Computed values

## amorphous InGaZnO₄ generated with a cooling rate of 270 K/ps, O atom (bonded to 4 Zn; 3.50 Å from the defect) at an O vacancy (charge +2; the missing O was bonded to 1 In, 1 Ga and 2 Zn; nearest metals Zn at 1.6 Å, In at 2.3 Å, Zn at 2.3 Å, Ga at 2.7 Å and In at 3.4 Å)
LAK on r2SCAN geometries results
remark: such values missed their lab check; a learned potential made the glass
¹⁷O quadrupole coupling C_Q (eQV_zz/h): 3.06 MHz